Simulation summary

Within r²SCAN, an In atom (bonded to 6 O; 3.78 Å from the defect) at an O vacancy (charge +2; the missing O was bonded to 3 In; nearest metals In at 1.8 Å, In at 2.1 Å, In at 2.5 Å, In at 3.3 Å and Ga at 3.3 Å) in a-InGaO (In:Ga = 2:1) (remark: not checked against measurements; a learned potential made the glass; includes a lasting rearrangement of the glass; without the cell's charged background, about 0.2 eV higher per unit of positive charge; with the core hole its sign may differ) is found to have an initial-state In 1s core-level binding energy shift relative to the In average in the defect-free film of -0.12 eV and an initial-state contribution to the In 1s binding energy shift, referenced to the same atom with no defect present of -0.38 eV. Within r²SCAN, an In atom (bonded to 5 O; 3.45 Å from the defect) (the lower in shift of 2 such) at an O vacancy with one H 3.7 Å away (charge -1; as H on metal; the missing O was bonded to 2 In and 1 Ga; the metals nearest to the vacant site are In at 2.0 Å, In at 2.0 Å, In at 3.4 Å, In at 3.4 Å and In at 3.5 Å) in amorphous In-Ga oxide (In:Ga = 3:1) (remark: not checked against measurements; a learned potential made the glass; metals trap two of the electrons, and in HSE06 such forms are almost never as stable as charge +1; without the cell's charged background, about 0.2 eV higher per unit of positive charge; with the core hole its sign may differ) is found to have an initial-state In 1s core-level binding energy shift relative to the In average in the defect-free film of -0.18 eV and an initial-state contribution to the In 1s binding energy shift, referenced to the same atom with no defect present of -0.57 eV. Within r²SCAN, an In atom (with a share of the trapped electrons; neighbours O at 2.11, 2.15, 2.17 and 2.32 Å; nearest metal Ga at 2.62 Å; 2.23 Å from the defect) at an O vacancy (charge 0; the missing O was bonded to 2 In and 2 Ga; nearest metals Ga at 1.0 Å, Ga at 2.2 Å, In at 2.2 Å, In at 2.8 Å and Ga at 3.2 Å) in a-InGaO (In:Ga = 1:5) (remark: not checked against measurements; a learned potential made the glass; with the core hole its sign may differ) is found to have an initial-state In 1s core-level binding energy shift relative to the In average in the defect-free film of -0.16 eV and an initial-state contribution to the In 1s binding energy shift, referenced to the same atom with no defect present of -0.07 eV. An In atom (neighbours O at 2.06, 2.10, 2.14, 2.17 and 2.50 Å; nearest metal In at 3.15 Å; 2.62 Å from the defect) at interstitial H (charge +1; as a hydroxyl; nearest metals Zn at 2.4 Å, In at 2.6 Å, In at 2.7 Å, In at 3.0 Å and In at 3.1 Å) in a-InZnO (In:Zn = 5:1) was studied in r²SCAN (remark: not checked against measurements; a learned potential made the glass; without the cell's charged background, about 0.2 eV higher per unit of positive charge; with the core hole its sign may differ), where its initial-state In 1s core-level binding energy shift relative to the In average in the defect-free film equals 0.28 eV and its initial-state contribution to the In 1s binding energy shift, referenced to the same atom with no defect present equals 0.64 eV. Within r²SCAN, an In atom (bonded to 5 O; 3.66 Å from the defect) at interstitial H (charge +1; as a hydroxyl; nearest metals In at 2.5 Å, Ga at 2.5 Å, Ga at 2.7 Å, Ga at 3.1 Å and Ga at 3.1 Å) in a-InGaO (In:Ga = 1:1) (remark: not checked against measurements; a learned potential made the glass; includes a lasting rearrangement of the glass; without the cell's charged background, about 0.2 eV higher per unit of positive charge; with the core hole its sign may differ) is found to have an initial-state In 1s core-level binding energy shift relative to the In average in the defect-free film of 0.53 eV and an initial-state contribution to the In 1s binding energy shift, referenced to the same atom with no defect present of 0.13 eV. An In atom (bonded to 5 O; 3.67 Å from the defect) at interstitial H (charge -1; as a hydroxyl; nearest metals Ga at 2.3 Å, Ga at 2.4 Å, Ga at 2.6 Å, Ga at 3.0 Å and In at 3.3 Å) in a-InGaO (In:Ga = 1:2) was studied in r²SCAN (remark: not checked against measurements; a learned potential made the glass; metals trap two of the electrons, and in HSE06 such forms are almost never as stable as charge +1; without the cell's charged background, about 0.2 eV higher per unit of positive charge; with the core hole its sign may differ), where its initial-state In 1s core-level binding energy shift relative to the In average in the defect-free film equals -0.02 eV and its initial-state contribution to the In 1s binding energy shift, referenced to the same atom with no defect present equals 0.04 eV. An In atom (neighbours O at 2.16, 2.19, 2.19 and 2.20 Å; H at 1.82 Å; nearest metal Ga at 3.37 Å; 1.82 Å from the defect) at interstitial H (charge -1; as H on metal; nearest metals In at 1.8 Å, Zn at 2.2 Å, In at 2.8 Å, In at 3.2 Å and In at 3.2 Å) in amorphous InGaZnO_x (In/Ga/Zn molar ratio 10/1/1) was studied in r²SCAN (remark: not checked against measurements; a learned potential made the glass; usually not the lowest form at this charge; includes a lasting rearrangement of the glass; without the cell's charged background, about 0.2 eV higher per unit of positive charge; with the core hole its sign may differ), where its initial-state In 1s core-level binding energy shift relative to the In average in the defect-free film equals 0.28 eV and its initial-state contribution to the In 1s binding energy shift, referenced to the same atom with no defect present equals -0.15 eV. An In atom (bonded to 5 O; 3.70 Å from the defect) at interstitial H (charge +1; as a hydroxyl; nearest metals Ga at 2.5 Å, Ga at 2.5 Å, Ga at 3.3 Å, Zn at 3.4 Å and Ga at 3.5 Å) in amorphous InGaZnO_x (In/Ga/Zn molar ratio 1/3/2) was studied in r²SCAN (remark: not checked against measurements; a learned potential made the glass; without the cell's charged background, about 0.2 eV higher per unit of positive charge; with the core hole its sign may differ), where its initial-state In 1s core-level binding energy shift relative to the In average in the defect-free film equals 0.26 eV and its initial-state contribution to the In 1s binding energy shift, referenced to the same atom with no defect present equals 0.03 eV.